* bare Co(0001) surface, surface Co atom (bonded to 9 Co, and to 2 C and Ru of the adsorbate; level with the adsorbate-free surface's top heavy atom) beside the adsorbed product of the step Ru(dmbd)(CO)3 → Ru(dmbd)(CO)2* + CO* (dmbd = 2,3-dimethylbutadiene), adsorption density 1.19 nm⁻²: PBEsol ΔSCF on r2SCAN+rVV10 geometries (remark: its lab check passed, but had no case like this; its calibration, in a metal, may not carry over; the product may have lower forms; about the mean of a spin-split line) Co 2p3/2 BE (vs. EF, one-point calibration to experiment) 778.28 eV
* bare CoSi2(111), ending in a Si-Co-Si trilayer, surface Co atom (bonded to 7 Si, and to C of the adsorbate; 0.5 Å below the adsorbate-free surface's top heavy atom) beside reacted HCOOH (split into OH (on Si) and CHO (on Co and Si)), coverage 0.91 per nm²: PBEsol ΔSCF on r2SCAN+rVV10 geometries (remark: its lab check passed, but had no case like this; its calibration, in a metal, may not carry over; other products may be lower) Co 2p3/2 BE (vs. EF, one-point calibration to experiment) 778.98 eV